Computed values

When KOsCl6 in No. 15 is calculated with r2SCAN+rVV10 shifted to the HSE06 gap, the refractive index extrapolated to infinite wavelength is 2.08, the optical permittivity ε_opt is 4.34, the index of refraction at 589 nm is 2.38, the static electronic birefringence is 0.087, the Δn(589 nm) is 0.233 and the direct absorption onset at α = 1 μm⁻¹ is 2.31 eV.

When Mg3NiPd2 in No. 164 is calculated with DFT-r2SCAN, the dNN(Mg–Pd) is 2.65 Å and the dNN(Mg–Ni) is 2.67 Å.

We ran DFT-r2SCAN on Pt2Cu3Zn8 in No. 12 and found that its density of states at the Fermi level is 0.29 per eV per atom.

We ran DFT-HSE06 on NaBaUN3 in No. 15 and found that its computed bandgap is 2.04 eV.

We ran r2SCAN+rVV10 on BaAg2TiSe3S in P1 and found that its atomic volume is 26.0 A^3/atom.

When YbB2O4Cl in No. 2 is calculated with r2SCAN shifted to the HSE06 gap, the refractive index extrapolated to infinite wavelength is 1.78, the optical permittivity ε_opt is 3.16, the index of refraction at 589 nm is 1.84, the static electronic birefringence is 0.163, the Δn(589 nm) is 0.235 and the Abbe's number is 10.

We ran DFT-r2SCAN on IrAsP in P21/c and found that its principal component of the electric field gradient at the arsenic site is -14.3 ×10²¹ V/m², its electric field gradient asymmetry η at the arsenic nucleus is 0.64, its As quadrupolar coupling magnitude is 107 MHz, its maximum arsenic nuclear quadrupole resonance (NQR) frequency is 57.2 MHz, its principal component of the electric field gradient at the phosphorus site is 4.38 ×10²¹ V/m² and its electric field gradient asymmetry η at the phosphorus nucleus is 0.66.

When Au2SnGe in R-3m is calculated with DFT-r2SCAN, the unscreened free-carrier plasma energy ħω_p is 9.86 eV, the lowest bare plasma energy over all polarisations is 9.78 eV, the lowest bulk plasmon energy is 10.60 eV, the localized surface plasmon resonance quality factor −ε1/ε2 at 633 nm is 1.2, the solar absorptance αs (opaque) is 15 % and the visible light transmission (VLT) through a 10 nm film is 15 %.

When Rh2B in No. 43 is calculated with DFT-r2SCAN, the real part of the relative permittivity at 633 nm is -7.3 and the optical dielectric constant (imaginary part, 633 nm) is 23.

We ran r2SCAN+rVV10 on ReOBr4 in No. 87 and found that its size of the spin moment per rhenium atom with spin-orbit interaction included is 0.35 Bohr magnetons and its net spin magnetic moment including spin–orbit interaction is 0.94 μB per formula unit.

When RbK2Mn2F7 in No. 139 is calculated with DFT-HSE06, the computed direct band gap is 5.20 eV.

When Pd7Pt5 in C2/m is calculated with DFT-r2SCAN, the Pt–Pt nearest-neighbor distance is 2.68 Å, the Pd–Pd nearest-neighbor distance is 2.70 Å and the dNN(Pd–Pt) is 2.70 Å.

When ScTeI in No. 59 is calculated with r2SCAN+rVV10, the principal component of the electric field gradient at the iodine site is -18.2 ×10²¹ V/m², the electric field gradient asymmetry η at the iodine nucleus is 0.19, the I quadrupolar coupling magnitude is 302 MHz and the maximum iodine nuclear quadrupole resonance (NQR) frequency is 89.9 MHz.

When Ac3NiAl2O9 in P-3m1 is calculated with DFT-r2SCAN, the magnetic Curie temperature is 191 K, the mean-field ordering temperature is 333 K, the TCW is 333 K and the spin-wave bandwidth is 264 meV.

When WMo3Te4Se4 in No. 156 is calculated with r2SCAN+rVV10, the shear modulus G is 33.1 GPa, the E is 79.9 GPa, the negative ratio of transverse to axial strain is 0.21, the density is 7.80 g/cm3, the bulk modulus is 36.4 GPa and the AU is 2.9.

We ran DFT-r2SCAN on La3Zn4Sn2 in C2/m and found that its real part of the relative permittivity at 633 nm is 2.4 and its optical dielectric constant (imaginary part, 633 nm) is 19.